crystal & symmetry & functional & remark & result \\
\hline
LiCu & P4/mmm & DFT (LDA) & doubtful: it includes the strain energy of another functional's geometry & energy of mixing from Li and Cu in the Fm-3m structure 39.43 meV/atom \\
CuLi$_{3}$ & Pm$\bar{3}$m & DFT (PBEsol) & - & energy of mixing from Li and Cu in the Fm-3m structure 66.96 meV/atom; Poisson's ratio (Hill average) 0.308; longitudinal speed of sound in a polycrystal 4.326 km/s; transverse speed of sound in a polycrystal 2.280 km/s; elastic Debye temperature 309.6 K \\